Simulation summary

LAK on r2SCAN geometries predicts that an O atom (bonded to 1 In and 2 Ga; 3.23 Å from the defect) at interstitial H (charge +1; as a hydroxyl; nearest metals Ga at 2.5 Å, In at 2.7 Å, In at 2.8 Å, Ga at 3.1 Å and In at 3.1 Å) in amorphous oxide of In and Ga in the atomic ratio 2:1 (remark: such values missed their lab check; a learned potential made the glass; includes a lasting rearrangement of the glass) has a ¹⁷O quadrupolar coupling constant C_Q of 4.67 MHz.